Computed values

an O vacancy in the interfacial region of orthorhombic HfO2(100) on amorphous SiO2 (5.0 Å into the amorphous SiO2 from interface 1, total charge 0, reaction: Si-Si + a free H atom → Si• + H-Si, or a bridge of H) was studied in r2SCAN + harmonic transition-state theory (remark: one path at one site in one model; an end point may not be fully relaxed; may include a change elsewhere in the stack; only H's modes are counted; no tunnelling; not checked against measurements), where its kH/kD for the reverse reaction at 125 °C equals 4.3 and its kH/kD for the reverse reaction at 400 °C equals 2.3. the near-interface indium dangling bond (backed by two phosphorus atoms and one oxygen atom) in a stack of Al2O3 on indium-terminated InP(001) (0.5 Å into the InP from interface 1, the upper cation-terminated (001) face of InP against Al2O3, total charge +1, reaction: In-H → bare In + H in a nearby bond) was studied in r2SCAN + harmonic transition-state theory (remark: one path at one site in one model; the bonds that change differ from those named; only H's modes are counted; no tunnelling; not checked against measurements), where its kH/kD for the reverse reaction at 125 °C equals 2.2 and its kH/kD for the reverse reaction at 400 °C equals 1.7. near-interfacial oxygen vacancy in the Si4O5N2/Si(001) system (1.3 Å into the Si from interface 2, total charge +1, reaction: Si-H-Si → Si-Si + H on a nearby anion) was studied in r2SCAN + harmonic transition-state theory (remark: one path at one site in one model; the products have a lower arrangement; only H's modes are counted; no tunnelling; not checked against measurements), where its kH/kD for the reverse reaction at 125 °C equals 3.1 and its kH/kD for the reverse reaction at 400 °C equals 2.0. Within r2SCAN + harmonic transition-state theory, an O vacancy near the interface of SiO2 on the polar faces of 4H-SiC (3.5 Å into the amorphous SiO2 from interface 1, the Si face, (0001), of 4H-SiC against SiO2, total charge 0, reaction: Si-Si + a free H atom → Si• + H-Si, or a bridge of H) (remark: one path at one site in one model; the products have a lower arrangement; only H's modes are counted; no tunnelling; not checked against measurements) is found to have a kH/kD for the reverse reaction at 125 °C of 3.9 and a kH/kD for the reverse reaction at 400 °C of 2.2.